Calculated properties

Ca on Hf's site next to interstitial F in monoclinic HfO2 (space group P21/c) (charge -3, atom: F with 2 Hf at 2.20 to 2.21 Å, 7 O at 2.35 to 2.73 Å and 1 Ca at 2.47 Å, part of the defect) was studied in r²SCAN, where its F Bader charge q (ground state) equals -0.80 e.